Q: What does transition-state theory on rev-vdW-DF2//r²SCAN+rVV10 give for the reaction O-H* + Mo(NtBu)2(NMe2)2 → O-Mo(NtBu)2(NMe2)* + HNMe2 (Mo(NtBu)2(NMe2)2 = bis(tert-butylimido)bis(dimethylamido)molybdenum) at a full inhibitor layer of bis(dimethylamino)dimethylsilane (bound by SiMe2(NMe2)2 + H* → SiC4H12N* + C2H7N; 2.1 per nm²) on amorphous SiO2 with 4.1 OH per nm² (1.45 nm² cell, gas at 10 Pa) (remark: not checked against measurements; from a constrained structure, not a true saddle; one patch of a glass that a learned potential made; the slab has a lower form; with estimated vibrations)?
A: The log10 of the net rate per site in s⁻¹, ignoring competing reactions (150 °C) is -12.6, the log10 of the net rate per site in s⁻¹, ignoring competing reactions (250 °C) is -11.8 and the log10 of the net rate per site in s⁻¹, ignoring competing reactions (350 °C) is -11.2.

Task: estimate the transition-state theory on optB88-vdW//r²SCAN+rVV10 result for the reaction MoO2Cl2 → MoO2Cl* + Cl* at a full inhibitor layer of ethanol (bound by EtOH → C2H5O* + ½ H2; 5.9 per nm²) on bare Mo(110) (1.54 nm² cell, gas at 10 Pa) (remark: not checked against measurements; from a constrained structure, not a true saddle; the adsorbed precursor is ionized, so this holds only at about one per cell; the inhibitors move aside, over an unknown barrier; the top may be a constrained point on the way into the layer; with estimated vibrations).
Answer: log10 of the net rate per site in s⁻¹, ignoring competing reactions (250 °C) 4.2, log10 of the net rate per site in s⁻¹, ignoring competing reactions (400 °C) 3.9 and log10 of the net rate per site in s⁻¹, ignoring competing reactions (550 °C) 1.0

Task: estimate the transition-state theory on HSE06-D3(BJ)//r²SCAN+rVV10 result for the reaction C2H3O2* + H2 → AcOH + H* at a full inhibitor layer of acetic acid (bound by AcOH + NH2* → C2H3O2* + NH3; 4.3 per nm²) on non-crystalline Si<sub>3</sub>N<sub>4</sub> with 4.3 surface NH<sub>2</sub> and 4.3 surface NH per square nanometer (supercell area 1.16 nm², p<sub>gas</sub> = 10 Pa) (remark: r2SCAN+rVV10 missed its lab check on layers' densities and losses; its edge-sharing tetrahedra may be unusually reactive; one patch of a glass that a learned potential made; the loss may only thin the layer; the slab has a lower form).
Answer: log10 of the net rate per site in s⁻¹, ignoring competing reactions (150 °C) -21.8, log10 of the net rate per site in s⁻¹, ignoring competing reactions (250 °C) -17.4, log10 of the net rate per site in s⁻¹, ignoring competing reactions (350 °C) -14.3 and log10 of the net rate per site in s⁻¹, ignoring competing reactions (450 °C) -12.1

Task: estimate the transition-state theory on r²SCAN+rVV10 result for the reaction MoOCl4 → MoOCl3* + Cl* on pristine Pt(111) (supercell area 1.07 nm², p<sub>gas</sub> = 10 Pa) (remark: this method missed its lab check on sticking probabilities; an upper limit; its electronic state is in doubt; no saddle was found).
Answer: log10 of the net rate per site in s⁻¹, ignoring competing reactions (150 °C) 4.2, log10 of the net rate per site in s⁻¹, ignoring competing reactions (250 °C) 4.2, log10 of the net rate per site in s⁻¹, ignoring competing reactions (350 °C) 4.1 and log10 of the net rate per site in s⁻¹, ignoring competing reactions (450 °C) 4.1

Q: What does transition-state theory on rev-vdW-DF2//r²SCAN+rVV10 give for the reaction Ru(tmm)(CO)3 → Ru(tmm)(CO)2* + CO (Ru(tmm)(CO)3 = tricarbonyl(trimethylenemethane)ruthenium) on TiN(111) + 1 ML O (next-layer N sites) + 1/3 ML H (on O) (supercell area 0.93 nm², p<sub>gas</sub> = 10 Pa) (remark: this method missed its lab check on sticking probabilities; a structure isn't fully relaxed; an approximate top, which may be no true saddle; with estimated vibrations)?
A: The log10 of the net rate per site in s⁻¹, ignoring competing reactions (150 °C) is -15.1, the log10 of the net rate per site in s⁻¹, ignoring competing reactions (250 °C) is -12.3, the log10 of the net rate per site in s⁻¹, ignoring competing reactions (350 °C) is -10.4 and the log10 of the net rate per site in s⁻¹, ignoring competing reactions (450 °C) is -8.9.

Q: What does transition-state theory on optB88-vdW//r²SCAN+rVV10 give for the reaction C2H5O* → C2H4O + H* at a full inhibitor layer of ethanol (bound by EtOH → C2H5O* + ½ H2; 6.7 per nm²) on pristine W(110) (cell footprint 1.48 nm²) (remark: r2SCAN+rVV10 missed its lab check on layers' densities and losses; the loss may only thin the layer; with estimated vibrations)?
A: The log10 of the net rate per site in s⁻¹, ignoring competing reactions (150 °C) is 1.4, the log10 of the net rate per site in s⁻¹, ignoring competing reactions (250 °C) is 4.3, the log10 of the net rate per site in s⁻¹, ignoring competing reactions (350 °C) is 6.2 and the log10 of the net rate per site in s⁻¹, ignoring competing reactions (450 °C) is 7.5.

Q: What does transition-state theory on r²SCAN+rVV10 give for the reaction Ru(EtCp)2 → C14H17Ru* + H* (by C-H scission; Ru(EtCp)2 = bis(ethylcyclopentadienyl)ruthenium) at a full inhibitor layer of C6H6 (bound by C6H6 → C6H6*; 2.5 per nm²), less one molecule per cell, on pristine Ru(0001) (supercell area 1.57 nm², p<sub>gas</sub> = 10 Pa) (remark: not checked against measurements; assumes that the H is carried off; the inhibitors move aside, over an unknown barrier; with estimated vibrations)?
A: The log10 of the net rate per site in s⁻¹, ignoring competing reactions (150 °C) is 0.3, the log10 of the net rate per site in s⁻¹, ignoring competing reactions (250 °C) is 0.0 and the log10 of the net rate per site in s⁻¹, ignoring competing reactions (350 °C) is -0.2.

Task: estimate the transition-state theory on optB88-vdW//r²SCAN+rVV10 result for the reaction RuCp2 → C10H9Ru* + H* (by C-H scission; RuCp2 = bis(cyclopentadienyl)ruthenium) at a full inhibitor layer of butanethiol (bound by BuSH → C4H9S* + ½ H2; 6.1 per nm²) on pristine Cu(111) (supercell area 1.48 nm², p<sub>gas</sub> = 10 Pa) (remark: not checked against measurements; a surface atom is drawn up, over an unknown barrier; from a constrained structure, not a true saddle; the final products' energy is unknown; with estimated vibrations).
Answer: log10 of the net rate per site in s⁻¹, ignoring competing reactions (150 °C) -42.9, log10 of the net rate per site in s⁻¹, ignoring competing reactions (250 °C) -34.7 and log10 of the net rate per site in s⁻¹, ignoring competing reactions (350 °C) -29.0